First-principles data

| Formula | Symmetry | System | Theory | Result |
|---|---|---|---|---|
| monoclinic La4GePTe2 | P2/m, no. 10 | neutral Te-on-Ge antisite defect (Te_Ge), 32-atom supercell, referenced to the pure elements | DFT (PBEsol) | defect formation energy -1.44 eV |
| CaAu2Al | R-3m | - | DFT (PBEsol) | density of states within about 0.4 eV of the Fermi level 0.447 states/eV per atom |
| triclinic Cd2Be3MgSe6 | P1, no. 1 | - | TPSSh | calculated band gap 2.87 eV |
| tetragonal Ir2TaScCa (100) | I-4m2, no. 119 | 4.3 Å thick film | hybrid DFT (HSE06) | work function 3.30 eV |